Calculated properties

TbNi3B2 [P6/mmm, #191] by r2SCAN (remark: 4f moments left out) -> net magnetic moment μ 0.0 Bohr magnetons per atom
LaYAl2O6 [R32] by r2SCAN -> net magnetic moment μ 0.0 Bohr magnetons per atom
zinc-doped GaP with a dopant concentration of 10^18.8 cm⁻³, annealed at 550 °C after growth at 1000 °C, an anion share of 0.45 and a hydrogen partial pressure of 10^−1 bar by HSE (33% exact exchange) with charged-cell correction -> acceptor transition level relative to the VBM 0.0474 eV
BaHo2BeO5 [P4/mbm, #127] by r2SCAN -> formation energy per atom -3.3 eV/atom
GaAs, doped with 10^19.3 cm⁻³ Zn, grown at 1000 °C with anion share 0.5 by r2SCAN -> log10 of the free hole concentration p in cm⁻³ 19.30, log10 of the compensating charge concentration in cm⁻³ 14, solid solubility as log10(atoms/cm³) 20.75, solute supersaturation Δμ -0.853 eV
BaAgSeF [Cmme, #67] by r2SCAN -> net magnetic moment μ 0.0 Bohr magnetons per atom
CsYZn2Se4 [C2/m] by r2SCAN+rVV10 -> volume 30 Å^3/atom
SnSi2O6(110) slab [C2/c, #15] by r2SCAN+rVV10 -> E_vac − E_CBM (semilocal DFT) 3.62 eV, E_vac − E_VBM (semilocal DFT) 7.76 eV
Sr2ZnF6 [C2/c] by r2SCAN -> formation energy per atom -3.6 eV/atom
BaTiN2 [P4/nmm, #129] by PBEsol -> volume 16 Å^3/atom
Ti6VS8 [Pmma] by a learned potential, on a structure that the potential relaxed and DFT didn't -> volume after relaxation with a machine-learning interatomic potential instead of DFT 15.54 Å^3/atom, MLFF formation energy E_form of the MLFF-optimised structure without DFT re-optimisation -1.505 eV/atom, ΔE_MLIP vs. competing phases (MLIP-relaxed, not DFT-relaxed) 34 meV per atom
AlSBr [I212121, #24] by r2SCAN+rVV10 -> crystallographic density D_x 2.95 g cm⁻³, energy relative to competing phases 119 meV per atom, cohesion energy 3.91 eV/atom